First-principles data

Ga₄NP₂As (Pmm2), silicon replacing arsenic (SiAs), 1/4 substitution by r²SCAN (remark: doubtful) -> net spin moment of the cell 0.259 μB, largest spin moment on one atom 0.039 μB
Ti₃Te (Pm3̄n), neutral titanium on the tellurium site (TiTe), 32-atom simulation cell, Ti-rich chemical potentials by r²SCAN -> formation energy 0.00 eV